Simulation summary

| Compound | Space group | System | Functional | Remark | Result |
|---|---|---|---|---|---|
| amorphous In2O3 | - | O atom (neighbours In at 2.11 Å (which has 6 O), In at 2.13 Å (6 O), In at 2.20 Å (5 O), In at 2.35 Å (6 O); 2.3 Å from the defect) at an O vacancy (charge +2; the missing O was bonded to 4 In; nearest metals In at 2.1 Å, In at 2.3 Å, In at 2.6 Å, In at 2.7 Å and In at 3.3 Å) | HSE06 ΔSCF on r2SCAN geometries | not checked against measurements; a learned potential made the glass; without the cell's charged background, about 0.2 eV higher per unit of positive charge | oxygen 1s core-level binding energy minus its mean value in the film without defects 0.36 eV |
| alpha-quartz silica | P3_221, #154 | Hf substituting for Si next to Hf substituting for Si, charge +1, spin 1/2, about C1 symmetry, nucleus: Si with 4 O at 1.59 to 1.63 Å, 3.53 Å from the atom with the most spin | PBEsol on HSE06 geometries | - | Voronoi spin population of the atom 0.000 electrons |
| amorphous multicomponent oxide with In, Ga and Zn cations in a mole ratio of 1:4:1 | - | O atom (bonded to 1 In, 1 Ga and 1 Zn at 1.83 to 2.08 Å), undefected host, quenched structure no. 8 | HSE06 on r2SCAN geometries | such values missed their lab check; a learned potential made the glass | C_Q(¹⁷O) 5.89 MHz |
| the reaction SiH4* → SiH3* + H* on Si-terminated TaSi2(10-12) precovered with 7.9 Br per nm² | - | 1.53 nm² cell | r2SCAN+rVV10//rev-vdW-DF2 | the same calculation in rev-vdW-DF2 missed its lab check on clean surfaces' barriers; the layer has a lower arrangement that the search missed; the surface itself rearranges; the layer rearranges into a higher form than its reference, and a lower one may exist; may include a further rebuilding of the surface; getting through the layer probably has a higher barrier; it binds differently on the clean surface | E_TS(covered) − E_TS(clean), both relative to the gas phase 1.87 eV |
| monoclinic zirconia | - | Si substituting for Zr next to Hf substituting for Zr, charge -1, spin 1/2, about C1 symmetry, nucleus: O with 1 Si at 1.66 Å, 1 Hf at 2.12 Å and 1 Zr at 2.22 Å, 1.66 Å from the atom with the most spin | HSE | - | ¹⁷O A_iso -63.0 MHz; anisotropic part b of the ¹⁷O hyperfine interaction (A∥ = a_iso + 2b) -8.77 MHz; ¹⁷O quadrupolar coupling constant C_Q -3.28 MHz; EFG asymmetry (V_xx − V_yy)/V_zz 0.57; Voronoi spin population of the atom 0.054 electrons; atomic s spin population ρ_s (PAW sphere) 0.007 electrons |
| Al(CH3)2Cl(a) → Al(CH3)2(a) + Cl(a) on Al-terminated Al3Ta(110) predosed to a coverage of 8.6 C atoms/nm² | - | surface cell area 1.4 nm² | optB88-vdW//rev-vdW-DF2 | the same calculation in rev-vdW-DF2 missed its lab check on clean surfaces' barriers; the layer has a lower arrangement that the search missed; the surface itself rearranges; may include a further rebuilding of the surface; the clean surface was searched harder than the layer; the clean surface's value is doubtful; further bonds break past the saddle | E_TS(covered) − E_TS(clean), both relative to the gas phase -1.63 eV |
| Ir(CH2CHCHCH2)Cp adsorbed on Ir(211) precovered with 1.6 (Cp) per nm² | - | surface cell area 1.82 nm² | optB88-vdW//rev-vdW-DF2 | the same calculation in rev-vdW-DF2 missed its lab check on clean surfaces | formation energy (against Ir(CH2CHCHCH2)Cp(g)) -3.85 eV; E_ads − E_ads(clean surface), positive if weaker 0.44 eV |
| amorphous multicomponent oxide with In, Ga and Zn cations in a mole ratio of 3:2:1 | - | O atom (of a hydroxyl; neighbours In at 2.12 Å (which has 6 O), In at 2.26 Å (6 O); H at 0.976 Å; 0.98 Å from the defect) at interstitial H (charge +1; as a hydroxyl; nearest metals Ga at 2.5 Å, In at 2.6 Å, In at 2.7 Å, In at 2.8 Å and In at 2.8 Å) | r²SCAN | such values missed their lab check; a learned potential made the glass | C_Q(¹⁷O) -5.76 MHz; electric-field-gradient (EFG) asymmetry η 0.35 |
| amorphous In-Ga-Zn oxide (In:Ga:Zn = 2:1:1) | - | O atom (neighbours In at 2.12 Å (which has 5 O), In at 2.19 Å (6 O), In at 2.20 Å (6 O), In at 2.24 Å (6 O)), defect-free, quenched sample 8 | LAK ΔSCF on r2SCAN geometries | not checked against measurements; a learned potential made the glass | oxygen 1s core-level binding energy minus its mean value in the film without defects -0.19 eV |
| polar orthorhombic (Pca21) Hf0.5Zr0.5O2 with Ba on 6.25% of the cation sites and compensating vacancies on 3.12% of the O sites | - | biaxially strained (0%) (111) film, one Hf15Zr15Ba2O62 special quasi-random supercell, monodomain state, direction 1 the long axis and direction 3 the polar axis, with P measured from fluorite | r2SCAN+rVV10 | - | clamped-ion piezoelectric constant e33 0.55 C/m²; e33^int -2.15 C/m²; clamped-ion elastic constant C33 406 GPa |
| adsorbate-free 4H-SiC(11-20) surface | - | O atom (in OH; bonded to H, and to Si of the surface) of reacted H2O (split into OH (on Si) and H (on C)), adsorbed at an areal density of 0.93/nm² | r2SCAN+rVV10 | other products may be lower | d(O–H) 0.97 Å; O–Si(surf) bond length 1.65 Å; vertical distance above the highest heavy atom of the adsorbate-free surface 1.3 Å |
| monoclinic BiSbTe3 | P2/m, #10 | interstitial B, alloy with an ordered atomic arrangement | r2SCAN+rVV10 with HSE06 band edges + a hydrogenic model with r2SCAN's band mass | an unsure finite-size correction; a lower state may be missing; spin-orbit coupling matters here, and is left out; this method missed its lab check | donor level (+1/0) above E_v 0.60 eV; donor level (+1/0) below E_c 0.00 eV |
| the gas-phase ligand exchange Zr(N(CH3)2)4 + Si2H6 → ZrH(N(CH3)2)3 + CH3N(CH3)SiH2SiH3 | - | - | ωB97M-V//ωB97X-D3(BJ) | not checked against measurements; the saddle lies below the separated products | Δ‡H at 298 K (singlet PES, referenced to separated reactants) 11.9 kJ/mol |
| non-crystalline Ga-Zn oxide of metal composition Ga:Zn = 1:5 | - | Zn atom (bonded to 4 O; 2.71 Å from the defect) (the lower in coupling of 2 such) at an O vacancy (charge +2; the missing O was bonded to 1 Ga and 2 Zn; nearest metals Ga at 2.4 Å, Zn at 2.7 Å, Zn at 2.7 Å, Zn at 2.7 Å and Zn at 2.8 Å) | LAK on r2SCAN geometries | such values missed their lab check; a learned potential made the glass; the sign means little, as η is near 1 | C_Q(⁶⁷Zn) 21.2 MHz |
| 5-atom Pd cluster on bare β-Si3N4(0001) | - | energetically best mounded or standing shape | r2SCAN+rVV10 | the surface is metastable, as it has a lower form | minimum intra-cluster Pd-Pd bond length 2.55 Å; shortest distance to a surface N atom 2.17 Å; overall charge state of the cluster from Bader charge analysis -0.45 e; net spin magnetisation of the cluster by Hirshfeld partitioning 0.0 μB; E_adh (vs. isolated cluster at its as-adsorbed geometry, positive if bound) 11.08 eV |
| freestanding (111)-oriented cubic fluorite CeO2 (Fm-3m) film 6 cation layers thick | - | 1×2 cell, bare, 2 Gd on Ce sites and 1 O vacancy per 102 Å² cell, dopants in the outermost cation layer | PBEsol on r2SCAN+rVV10 geometries | the same calculation in r2SCAN+rVV10 missed its lab check | E_seg vs. mid-film position (negative = favourable) -0.100 eV per Gd |
| Ga-site-doped GaN (P63mc, [In]/([In]+[Ga]) = 2.78%, N_In = 1.2×10²¹ cm⁻³) | - | periodic arrangement of neutral dopant atoms, cell size and shape as in the undoped r2SCAN bulk | r²SCAN | not checked against measurements | mean Δa/a_0 (free cell) 0.298 %; stress-free strain along c 0.283 %; relative linear expansion perpendicular to c expected on cell optimization 0.306 %; dopant-induced linear strain normalized to dopant density 2.44 Å3; computed strain-induced band-gap shift (dopant lattice strain only) -0.059 eV |
| amorphous multicomponent oxide with In, Ga and Zn cations in a mole ratio of 3:1:1 | - | O atom (of a hydroxyl; neighbours In at 2.23 Å (which has 6 O), In at 2.24 Å (6 O), Zn at 2.34 Å (6 O); H at 0.974 Å; 0.97 Å from the defect) at interstitial H (charge +1; as a hydroxyl; nearest metals In at 2.4 Å, Zn at 2.5 Å, Zn at 2.6 Å, In at 2.6 Å and In at 2.6 Å) | HSE06 ΔSCF on r2SCAN geometries | a learned potential made the glass; without the cell's charged background, about 0.2 eV higher per unit of positive charge | oxygen 1s core-level binding energy minus its mean value in the film without defects 1.09 eV |
| vacuum-separated HfO2 (101) slab containing 8 cation planes and constructed from the non-centrosymmetric orthorhombic structure (space group Pca2_1) | - | polar c axis, coverage of 3 HCl per 36 Å² on each face | r2SCAN+rVV10 | not checked against measurements; it may have no barrier to the lower form; sensitive to the arrangement of H; only metastable; the k-mesh can miss a band edge | IP of the P+ surface 6.89 eV; ionisation energy I of the surface with negative bound charge 7.49 eV; E_ea (positively polarised face) 4.09 eV; electron affinity (EA) on the face with negative polarisation charge 4.68 eV; computed band-gap energy (counting any surface states) 2.81 eV |
| SiO2/GaN system (polar GaN orientations) | - | Ga dangling bond (backed by three N) (charge 0; spin moment 1 μB; 0.7 Å into the GaN from the interface at the Ga face (0001) of GaN; nearest its centre are Ga at 0.0 Å, N at 2.0 Å and N at 2.0 Å) in a stack | PBEsol on HSE06 geometries | atoms' shifts narrowly missed their lab check; one small model of the interface | defect-induced Ga 2p core-level binding energy shift (initial-state approximation, single atom at 3.2 Å from the defect centre, higher-valued of 2 groups there) 0.07 eV; initial-state Ga 2p BE with the defect minus that without it, for one atom 3.3 Å from the defect center 0.06 eV; initial-state O 1s BE with the defect minus that without it, for one atom 3.3 Å from the defect center 0.06 eV; initial-state N 1s BE with the defect minus that without it, for one atom 3.4 Å from the defect center 0.03 eV; initial-state O 1s BE with the defect minus that without it, for one atom 3.4 Å from the defect center 0.14 eV |
| gas-phase dissociation Cu(acac)(thf)⁺ → Cu(acac)⁺ + THF | - | acac: acetylacetonato, thf: tetrahydrofuran | ωB97M-V//ωB97X-D3(BJ) | not checked against measurements; the double hybrid and the other functionals disagree | ΔE_diss(0 K) 2.25 eV |
| a-Hf2Si2O5N2 | - | reaction Si-O + HCl → Si-Cl + H-O of one molecule with one Si-O bond, at one 1.6 Å bond picked for a low transition state and for a low product, with the attacked Si bonded to 3 O and 1 N, and the leaving O to 1 Si and 1 Hf at an angle of 137° to the bond | rev-vdW-DF2 on r2SCAN+rVV10 geometries | barely checked against measurements; a learned potential made the glass; probably about 0.2 eV too low, to judge by coupled cluster on molecules; the search is unsure in glasses with a metal; includes the molecule's move from another atom, where it may react more easily; the attacked bond doesn't fully break; a higher saddle may lie on the way | ΔE‡ relative to the molecule's lowest minimum beside the bond 0.37 eV |
| single O atom inserted into amorphous Ta4N5 | - | averaged over cells, most stable site half occupied in equilibrium with ideal triplet O2 gas | RPBE on rescaled r2SCAN geometries | not checked against measurements; a most stable site has a host atom moved to another place, and a lower one may have been missed; a learned potential made the glass | log₁₀ P (gas pressure P in bar) at 25 °C -120.5; log₁₀ P (gas pressure P in bar) at 100 °C -94.4; log₁₀ P (gas pressure P in bar) at 400 °C -48.2 |
| tetragonal Ti2CN | I4_1/amd, #141 | Sb substituting for Ti, alloy with an ordered atomic arrangement | optB86b-vdW on r2SCAN geometries | not checked against measurements | defect formation energy of dissolved Sb, chemical potentials fixed by bulk Sb and bulk Ti 7.45 eV |
| Pt_Si defect near the interface of a HfO2/SiO2 stack on Si-strained Si0.75Ge0.25(001) | - | 3.1 Å below interface 1 on the Si0.75Ge0.25 side, top SiO2/Si0.75Ge0.25(001) interface | r²SCAN | one site in one model; one charge is only metastable | ε(-1/-2) − E_VBM, Si0.75Ge0.25 0.65 eV |
| inward diffusion of N at the C49-TiSi2(021) surface terminated by Si | - | axes a < c < b, 1.2 N atoms/nm², from its most stable site on the surface to that up to 2.37 Å deep | rev-vdW-DF2 + harmonic transition-state theory | not checked against measurements; the real surface would probably be partly covered by its own adatoms | common logarithm of the first-order rate constant (s⁻¹) at 200 °C -13.5; common logarithm of the first-order rate constant (s⁻¹) at 300 °C -8.9; common logarithm of the first-order rate constant (s⁻¹) at 400 °C -5.7 |
| isolated Ni_ad on Al(111) (biaxial tension, ε = 1.5%) | - | - | transition-state theory on r2SCAN+rVV10 | not checked against measurements; only a scale, as the barrier is under 3 kT | hopping rate per path in the easiest direction at 100 °C 2e+11 s⁻¹; hopping rate per path in the easiest direction at 250 °C 4.4e+11 s⁻¹; hopping rate per path in the easiest direction at 400 °C 7e+11 s⁻¹ |
| isolated Pt adatom on Pd(100) | - | - | transition-state theory on PBEsol | the same calculation in r2SCAN+rVV10 missed its lab check on barriers | hopping rate per path in the easiest direction at 25 °C 6.8e-07 s⁻¹; hopping rate per path in the easiest direction at 100 °C 0.0036 s⁻¹; hopping rate per path in the easiest direction at 250 °C 63 s⁻¹; hopping rate per path in the easiest direction at 400 °C 14000 s⁻¹ |
| rock salt Zn0.67Mg0.33O with Ca on 4.17% of the cation sites | - | stress-free, one quasi-random Zn30Mg16Ca2O48 cell | LDA | not checked against measurements | lattice parameter a 4.218 Å |
| additional Ni atom in phosphosilicate glass (PSG) containing one P atom for every eight Si atoms | - | +1 charge state, Fermi level at the middle of the gap, averaged over supercells using the most stable site in each | PBEsol on r2SCAN geometries | not checked against measurements; the glass is a bond-switching model | solution energy relative to bulk Ni 2.54 eV; solution energy relative to a free Ni atom -2.92 eV |
| initially clean anatase TiO2(001) after adsorption of 0.8 HF/nm² | - | 1.28 nm² surface cell | r2SCAN+rVV10 | a rebuilt layer, which a real surface needn't reach; the starting surface has a lower form | shift of the vacuum level from the unmodified surface, relative to the potential deep in the slab 0.49 eV |
| polar orthorhombic (Pca21) Hf0.5Zr0.5O2 with Tm on 6.25% of the cation sites and compensating vacancies on 1.56% of the O sites | - | fully relaxed Hf15Zr15Tm2O63 supercell, one special quasi-random structure | HSE | - | ⟨ε^S⟩, static relative permittivity 22.6; static dielectric constant along the long a axis at fixed strain 19.5; constant-strain static dielectric constant, b-axis component 23.8; static k value along the polar c axis at fixed strain 24.4 |